Simulation summary

With scalar-relativistic ωB97M-V, we obtain for an isolated neutral Ti–Ga atom pair (lowest-energy state found, with respect to the isolated atoms) (remark: not checked against measurements) an interaction energy ΔE_int at 0.25 Å of 7473.7 eV, an interaction energy ΔE_int at 0.3 Å of 4834.8 eV, an interaction energy ΔE_int at 0.35 Å of 3307.9 eV, an interaction energy ΔE_int at 0.4 Å of 2364.7 eV, an interaction energy ΔE_int at 0.45 Å of 1674.6 eV and an interaction energy ΔE_int at 0.5 Å of 1183.3 eV.

With scalar-relativistic r2SCAN, we obtain for an isolated neutral Sn–Os atom pair (lowest-energy state found, with respect to the isolated atoms) (remark: not checked against measurements; lacks spin-orbit coupling, which matters here) an interaction energy ΔE_int at 1.8 Å of 6.323 eV, an interaction energy ΔE_int at 2 Å of -0.205 eV and an interaction energy ΔE_int at 2.2 Å of -2.693 eV.

With scalar-relativistic r2SCAN, we obtain for an isolated neutral O–In atom pair (lowest-energy state found, with respect to the isolated atoms) (remark: not checked against measurements) an interaction energy ΔE_int at 1.1 Å of 36.04 eV, an interaction energy ΔE_int at 1.2 Å of 20.39 eV, an interaction energy ΔE_int at 1.3 Å of 10.33 eV, an interaction energy ΔE_int at 1.4 Å of 4.042 eV, an interaction energy ΔE_int at 1.5 Å of 0.237 eV and an interaction energy ΔE_int at 1.6 Å of -1.951 eV.

With scalar-relativistic ωB97M-V, we obtain for an isolated neutral Zr–Cs atom pair (lowest-energy state found, with respect to the isolated atoms) (remark: not checked against measurements) an interaction energy ΔE_int at 0.8 Å of 640.6 eV, an interaction energy ΔE_int at 0.9 Å of 414.2 eV, an interaction energy ΔE_int at 1 Å of 278.2 eV, an interaction energy ΔE_int at 1.1 Å of 190.6 eV, an interaction energy ΔE_int at 1.2 Å of 132.1 eV and an interaction energy ΔE_int at 1.3 Å of 92.41 eV.

With scalar-relativistic ωB97M-V, we obtain for an isolated neutral He–I atom pair (lowest-energy state found, with respect to the isolated atoms) (remark: not checked against measurements) an interaction energy ΔE_int at 0.1 Å of 7090.5 eV, an interaction energy ΔE_int at 0.125 Å of 4905.8 eV, an interaction energy ΔE_int at 0.15 Å of 3590.0 eV, an interaction energy ΔE_int at 0.2 Å of 2148.9 eV, an interaction energy ΔE_int at 0.25 Å of 1384.0 eV and an interaction energy ΔE_int at 0.3 Å of 925.7 eV.

With scalar-relativistic PBE0, we obtain for an isolated neutral S–Tc atom pair (lowest-energy state found, with respect to the isolated atoms) (remark: not checked against measurements) an interaction energy ΔE_int at 0.6 Å of 727.4 eV, an interaction energy ΔE_int at 0.7 Å of 444.3 eV, an interaction energy ΔE_int at 0.8 Å of 277.3 eV, an interaction energy ΔE_int at 0.9 Å of 171.6 eV, an interaction energy ΔE_int at 1 Å of 104.8 eV and an interaction energy ΔE_int at 1.1 Å of 64.52 eV.

Calculations on an isolated neutral P–Rh atom pair (lowest-energy state found, with respect to the isolated atoms) with scalar-relativistic CCSD(T) (remark: not checked against measurements) yield an interaction energy ΔE_int at 1.8 Å of -2.707 eV and an interaction energy ΔE_int at 2 Å of -3.306 eV.

With scalar-relativistic PBE0, we obtain for an isolated pair of neutral Zr and Au atoms (lowest electronic state found, relative to the separate atoms) (remark: not checked against measurements) an interaction energy ΔE_int at 0.8 Å of 682.2 eV, an interaction energy ΔE_int at 0.9 Å of 411.0 eV, an interaction energy ΔE_int at 1 Å of 252.1 eV, an interaction energy ΔE_int at 1.1 Å of 157.3 eV, an interaction energy ΔE_int at 1.2 Å of 99.28 eV and an interaction energy ΔE_int at 1.3 Å of 63.08 eV.

With scalar-relativistic LDA, we obtain for an isolated neutral Mn–Re atom pair (lowest-energy state found, with respect to the isolated atoms) (remark: not checked against measurements) an interaction energy ΔE_int at 0.7 Å of 679.9 eV, an interaction energy ΔE_int at 0.8 Å of 376.2 eV and an interaction energy ΔE_int at 0.9 Å of 213.3 eV.

Calculations on an isolated pair of neutral B and Kr atoms (lowest electronic state found, relative to the separate atoms) with scalar-relativistic Hartree-Fock (remark: not checked against measurements) yield an interaction energy ΔE_int at 0.4 Å of 791.4 eV, an interaction energy ΔE_int at 0.45 Å of 575.0 eV, an interaction energy ΔE_int at 0.5 Å of 427.5 eV, an interaction energy ΔE_int at 0.6 Å of 253.1 eV, an interaction energy ΔE_int at 0.7 Å of 161.4 eV and an interaction energy ΔE_int at 0.8 Å of 107.0 eV.

With scalar-relativistic CCSD(T), we obtain for an isolated neutral As–Xe atom pair (lowest-energy state found, with respect to the isolated atoms) (remark: not checked against measurements) an interaction energy ΔE_int at 3.75 Å of 0.028 eV.

With scalar-relativistic r2SCAN, we obtain for an isolated neutral Se–Ag atom pair (lowest-energy state found, with respect to the isolated atoms) (remark: not checked against measurements) an interaction energy ΔE_int at 0.7 Å of 762.7 eV, an interaction energy ΔE_int at 0.8 Å of 470.6 eV, an interaction energy ΔE_int at 0.9 Å of 290.7 eV, an interaction energy ΔE_int at 1 Å of 178.0 eV, an interaction energy ΔE_int at 1.1 Å of 109.8 eV and an interaction energy ΔE_int at 1.2 Å of 68.30 eV.

With scalar-relativistic CCSD(T), we obtain for an isolated neutral H–Mo atom pair (lowest-energy state found, with respect to the isolated atoms) (remark: not checked against measurements) an interaction energy ΔE_int at 0.07 Å of 5011.1 eV, an interaction energy ΔE_int at 0.1 Å of 2934.2 eV, an interaction energy ΔE_int at 0.125 Å of 2036.3 eV, an interaction energy ΔE_int at 0.15 Å of 1477.9 eV, an interaction energy ΔE_int at 0.2 Å of 861.0 eV and an interaction energy ΔE_int at 0.25 Å of 557.2 eV.

Calculations on an isolated neutral Rb–Cd atom pair (lowest-energy state found, with respect to the isolated atoms) with scalar-relativistic MP2 (remark: not checked against measurements) yield an interaction energy ΔE_int at 0.9 Å of 334.9 eV, an interaction energy ΔE_int at 1 Å of 210.0 eV, an interaction energy ΔE_int at 1.1 Å of 136.1 eV, an interaction energy ΔE_int at 1.2 Å of 90.76 eV, an interaction energy ΔE_int at 1.3 Å of 61.83 eV and an interaction energy ΔE_int at 1.4 Å of 42.80 eV.

Calculations on an isolated neutral Si–Sb atom pair (lowest-energy state found, with respect to the isolated atoms) with scalar-relativistic Hartree-Fock (remark: not checked against measurements) yield an interaction energy ΔE_int at 0.7 Å of 491.2 eV, an interaction energy ΔE_int at 0.8 Å of 299.2 eV, an interaction energy ΔE_int at 0.9 Å of 186.0 eV, an interaction energy ΔE_int at 1 Å of 119.8 eV, an interaction energy ΔE_int at 1.1 Å of 79.76 eV and an interaction energy ΔE_int at 1.2 Å of 54.28 eV.

Calculations on an isolated neutral Ca–Y atom pair (lowest-energy state found, with respect to the isolated atoms) with scalar-relativistic Hartree-Fock (remark: not checked against measurements) yield an interaction energy ΔE_int at 0.6 Å of 820.0 eV, an interaction energy ΔE_int at 0.7 Å of 513.7 eV, an interaction energy ΔE_int at 0.8 Å of 330.5 eV, an interaction energy ΔE_int at 0.9 Å of 214.9 eV, an interaction energy ΔE_int at 1 Å of 143.4 eV and an interaction energy ΔE_int at 1.1 Å of 97.67 eV.

Calculations on an isolated neutral Co–Zn atom pair (lowest-energy state found, with respect to the isolated atoms) with scalar-relativistic PBE0 (remark: not checked against measurements) yield an interaction energy ΔE_int at 2 Å of 0.400 eV and an interaction energy ΔE_int at 2.2 Å of -0.200 eV.

With scalar-relativistic LDA, we obtain for an isolated neutral Ge–Lu atom pair (lowest-energy state found, with respect to the isolated atoms) (remark: not checked against measurements) an interaction energy ΔE_int at 2.4 Å of -2.992 eV.

Calculations on an isolated neutral C–Br atom pair (lowest-energy state found, with respect to the isolated atoms) with scalar-relativistic r2SCAN (remark: not checked against measurements) yield an interaction energy ΔE_int at 1.5 Å of -1.875 eV and an interaction energy ΔE_int at 1.6 Å of -3.029 eV.

With scalar-relativistic Hartree-Fock, we obtain for an isolated neutral S–Rb atom pair (lowest-energy state found, with respect to the isolated atoms) (remark: not checked against measurements) an interaction energy ΔE_int at 1.1 Å of 84.96 eV, an interaction energy ΔE_int at 1.2 Å of 56.70 eV, an interaction energy ΔE_int at 1.3 Å of 38.19 eV, an interaction energy ΔE_int at 1.4 Å of 26.17 eV, an interaction energy ΔE_int at 1.5 Å of 18.39 eV and an interaction energy ΔE_int at 1.6 Å of 13.29 eV.

With scalar-relativistic PBE0, we obtain for an isolated pair of neutral He and F atoms (lowest electronic state found, relative to the separate atoms) (remark: not checked against measurements) an interaction energy ΔE_int at 2 Å of 0.050 eV and an interaction energy ΔE_int at 2.2 Å of 0.013 eV.

With scalar-relativistic Hartree-Fock, we obtain for an isolated pair of neutral Sc and Hg atoms (lowest electronic state found, relative to the separate atoms) (remark: not checked against measurements) an interaction energy ΔE_int at 0.7 Å of 735.2 eV, an interaction energy ΔE_int at 0.8 Å of 437.8 eV, an interaction energy ΔE_int at 0.9 Å of 271.8 eV, an interaction energy ΔE_int at 1 Å of 174.9 eV, an interaction energy ΔE_int at 1.1 Å of 115.5 eV and an interaction energy ΔE_int at 1.2 Å of 77.87 eV.

Calculations on an isolated neutral Cl–Sc atom pair (lowest-energy state found, with respect to the isolated atoms) with scalar-relativistic PBE0 (remark: not checked against measurements) yield an interaction energy ΔE_int at 1.6 Å of 2.845 eV, an interaction energy ΔE_int at 1.8 Å of -2.039 eV and an interaction energy ΔE_int at 2 Å of -3.981 eV.

With scalar-relativistic MP2, we obtain for an isolated neutral Tc–La atom pair (lowest-energy state found, with respect to the isolated atoms) (remark: not checked against measurements) an interaction energy ΔE_int at 0.35 Å of 8988.8 eV, an interaction energy ΔE_int at 0.4 Å of 6203.7 eV, an interaction energy ΔE_int at 0.45 Å of 4469.8 eV, an interaction energy ΔE_int at 0.5 Å of 3304.4 eV, an interaction energy ΔE_int at 0.6 Å of 1865.3 eV and an interaction energy ΔE_int at 0.7 Å of 1073.2 eV.